First-principles data

RPBE//rev-vdW-DF2 gives NH2NH adsorbed on Ru(0001) precovered with 0.6 cymene per nm² (1.59 nm² cell, cymene: p-cymene) (remark: the same calculation in rev-vdW-DF2 missed its lab check on clean surfaces; the clean surface's cell may differ in width) a ΔΔE_ads vs. clean surface (positive = weaker binding) of 0.17 eV.